Computed values

## tetragonal ZnGa2SnN4 (I-42m, no. 121)
r2SCAN results
remark: without LO-TO splitting
top optical phonon: 673 cm⁻¹